formula, space group, case, theory, remark, result
MgCdHg₃S₅, R3m, "ε_biax = -4.5% in the (101̄0) plane, all other strains zero", DFT (PBEsol), without LO-TO splitting, ω_max(Γ) 399 cm⁻¹
Mg₂AlNbO₆, Fm3̄m, -, hybrid DFT (HSE06), -, E_f -2.5 eV/atom
K2SnHfSe4, P2/m, -, DFT-LDA, -, calculated energy gap 0.0 eV
Sn₃MgSSe₃, R3m, -, PET-OMat-S (machine-learned potential), -, "C44 21.90 GPa; VRH Poisson's ratio 0.282; polycrystalline P-wave velocity 3.375 km s⁻¹; speed of sound (shear waves, polycrystal) 1.859 km s⁻¹; Debye temperature ΘD from the average sound velocity 209.3 K"